[r2SCAN+rVV10] OH-terminated amorphous HfO₂ (6.7 OH nm⁻²), reaction O-H* + ZrCp(NMe2)3 → O-Zr(C5H5)(NMe2)2* + HNMe2 (ZrCp(NMe2)3 = (cyclopentadienyl)tris(dimethylamido)zirconium) at a full inhibitor layer of butanethiol (bound by BuSH + OH* → C4H9S* + H2O; 3.3 per nm²), supercell area of 1.19 nm² (remark: not checked against measurements; a surface atom is drawn up, over an unknown barrier; from a constrained structure, not a true saddle; one patch of a glass that a learned potential made): saddle-point energy relative to the isolated reactants = 0.83 eV, activation barrier from the adsorbed state = 1.64 eV